[PBEsol] Cu2HgSnS3Te (Cm), +3.6% shear strain between [001] and [010]: mean nearest-neighbour (NN) spacing = 2.370 Å, minimum first-shell distance around S = 2.257 Å, maximum first-shell bond length around sulfur = 2.604 Å
[r2SCAN+rVV10] BN (Fmm2), +1.5% shear deformation between [100] and [010]: mean nearest-neighbour (NN) spacing = 1.444 Å, minimum first-shell distance around B = 1.444 Å, maximum first-shell bond length around boron = 1.445 Å
[PBEsol] VMnFeIn (F-43m), on the lattice of VMnFeAl: mean nearest-neighbour (NN) spacing = 2.462 Å, In-site bond length averaged over the 8 nearest neighbours = 2.462 Å
[r²SCAN] tantalum tin oxide (Ta₃SnO₈) (P2), lattice parameters set to V₃SnO₈ values: mean nearest-neighbour (NN) spacing = 1.952 Å, Ta-site bond length averaged over the 6 nearest neighbours = 2.010 Å
[PBEsol] CmCl₃ (P6₃/m), +1.2% shear deformation between [11-20] and [1-100]: mean nearest-neighbour (NN) spacing = 2.824 Å, smallest first-neighbor distance d_min of curium = 2.822 Å, longest Cm bond length in the first coordination shell = 2.909 Å
[HSE06] ordered In₀.₃₇₅Ga₀.₁₂₅Al₀.₅Sb₀.₁₂₅As₀.₈₇₅ (Pm), +3.6% biaxial (100) strain at constant perpendicular cell length: mean nearest-neighbour (NN) spacing = 2.564 Å, minimum first-shell distance around As = 2.483 Å, maximum first-shell bond length around arsenic = 2.694 Å
[r²SCAN] ordered Sr₀.₅Ca₀.₅TiO₃ (P4/mmm), lattice parameters set to SrCaHf₂O₆ values: mean nearest-neighbour (NN) spacing = 2.202 Å, Ti-site bond length averaged over the 6 nearest neighbours = 2.044 Å
[HSE06] ordered Mg₀.₂₅Cd₀.₇₅S₀.₅Se₀.₅ (R3m), +3% biaxial (0001) strain at constant perpendicular cell length: mean nearest-neighbour (NN) spacing = 2.788 Å, minimum first-shell distance around Mg = 2.712 Å, maximum first-shell bond length around magnesium = 2.810 Å
[PBEsol] lithium mercury thallium selenide (LiHg₂TlSe₄) (I-42m), lattice parameters set to LiHg₂TlS₄ values: mean nearest-neighbour (NN) spacing = 2.424 Å, Se-site bond length averaged over the 4 nearest neighbours = 2.516 Å
[HSE06] lead aluminum niobium oxide (Pb₂AlNbO₆) (Fm-3m), +2.4% axial strain along [110] at fixed cross-section: mean nearest-neighbour (NN) spacing = 2.116 Å, minimum first-shell distance around Al = 1.929 Å, maximum first-shell bond length around aluminum = 1.963 Å
[r²SCAN] Ba5Hf4O13 (I4/mmm), +2% uniaxial strain along [001], other dimensions held: mean nearest-neighbour (NN) spacing = 2.268 Å, minimum first-shell distance around Hf = 2.081 Å, maximum first-shell bond length around hafnium = 2.143 Å
[r²SCAN] calcium nickel manganese oxide (Ca₃NiMnO₆) (R-3c), -3.6% biaxial (11-20) strain at constant perpendicular cell length (remark: not the ground state): mean nearest-neighbour (NN) spacing = 2.010 Å, minimum first-shell distance around Ni = 2.059 Å, maximum first-shell bond length around nickel = 2.082 Å
[r²SCAN] SnGe3Si10 (R3m), +2% biaxial strain in the (0001) plane, other dimensions held: mean nearest-neighbour (NN) spacing = 2.406 Å, minimum first-shell distance around Ge = 2.397 Å, maximum first-shell bond length around germanium = 2.550 Å
[r²SCAN] intermetallic Au₄Ga₃Bi₃ (P3m1), lattice parameters set to Au₄Ga₃Sb₃ values: mean nearest-neighbour (NN) spacing = 2.690 Å, mean first-shell distance at the Bi site = 3.079 Å
[r²SCAN] Nb3Ga2 (P4/mbm), on the lattice of Hf3Ga2: mean nearest-neighbour (NN) spacing = 2.695 Å, mean first-shell distance at the Nb site = 3.018 Å
[r²SCAN] In3Ga4P6As (Cm), -2.25% biaxial strain in the (100) plane, other dimensions held: mean nearest-neighbour (NN) spacing = 2.372 Å, minimum first-shell distance around P = 2.313 Å, maximum first-shell bond length around phosphorus = 2.519 Å